DFT results

Task: estimate the HSE06@PBE result for LiIO3 (lithium iodate) (P6_3).
Answer: calculated smallest direct gap 4.912 eV

Task: estimate the DFT (PBEsol) result for the (010) surface of Ca5MgS6 (C2/m) (11.8 Å film).
Answer: surface energy 1.0 J/m²